DFT results

Compound; System; Theory; Remark; Result
amorphous SiO2 with 4.1 OH/nm²; "reaction [C4H10O2Si]H* + MoO2Cl2 → [C4H10O2Si]MoO2Cl* + HCl at a full inhibitor layer of butyltrihydroxysilane (bound by Si(nBu)(OH)3 + H* → SiC4H11O2* + H2O; 2.8 per nm²), 1.45 nm² cell"; r2SCAN+rVV10; "one patch of a glass that a learned potential made; the slab has a lower form"; "Bader charge of the reacting O atom at the transition state -1.40 e; Bader charge of the reacting H atom at the transition state 0.46 e; Bader charge of the reacting Mo atom at the transition state 2.63 e; Bader charge of the reacting Cl atom at the transition state -0.48 e"
amorphous Al2O3 with 7.2 OH per nm²; "reaction O-H* + GaMe3 → O-GaMe2* + CH4 (GaMe3 = trimethylgallium) at a full inhibitor layer of (dimethylamino)trimethylsilane (bound by SiMe3(NMe2) + H* → SiC3H9* + C2H7N; 2.7 per nm²), less one molecule per cell,, 1.11 nm² cell"; r2SCAN+rVV10; "one patch of a glass that a learned potential made; the slab has a lower form"; "Bader charge of the reacting O atom at the transition state -1.57 e; Bader charge of the reacting H atom at the transition state 0.47 e; Bader charge of the reacting Ga atom at the transition state 1.47 e; Bader charge of the reacting C atom at the transition state -0.51 e"